{"compound": "NH2NH adsorbed on Ru(10-15) precovered with 8.9 O per nm²", "system": "1.35 nm² cell", "method": "rev-vdW-DF2", "remark": "this method missed its lab check on clean surfaces; the layer rearranges into a higher form than its reference, and a lower one may exist; the search may have missed a lower arrangement of the layer", "formation energy (against NH3(g) and H2(g)) [eV]": 0.49, "change in adsorption energy from the clean surface (positive if weaker) [eV]": 0.56}
{"compound": "regular Al atom (as a self-trapping site) near the interface of amorphous Al2O3 on amorphous InGaZn4O7", "system": "3.7 Å into the amorphous Al2O3 from interface 2, at a site bonded to 4 O, Fermi level at the VBM of amorphous InGaZn4O7", "method": "HISS", "remark": "one site in one model; not checked against measurements", "formation energy from the neutral site as built (charge 0) [eV]": 0.00}
{"compound": "amorphous mixed oxide of indium, gallium and zinc in the atomic proportions 1:4:1", "system": "Ga atom (bonded to 4 O; 2.69 Å from the defect) at interstitial H (charge -1; as a hydroxyl; nearest metals Ga at 2.3 Å, Ga at 2.4 Å, Ga at 2.6 Å, Ga at 2.7 Å and Ga at 2.8 Å)", "method": "LAK on r²SCAN geometries", "remark": "such values missed their lab check; a learned potential made the glass; metals trap two of the electrons, and in HSE06 such forms are almost never as stable as charge +1; includes a lasting rearrangement of the glass", "quadrupole coupling C_Q of ⁷¹Ga [MHz]": 18.5}
{"compound": "[Ge(C2H3O2)2(OH)4]²⁻ anion in water", "system": "octahedral, singlet, ligand bound by 2 carboxyl O; ligand, in any protonation state: acetate", "method": "B3LYP-D4/C-PCM with no outer waters", "highest harmonic wavenumber [cm-1]": 3813}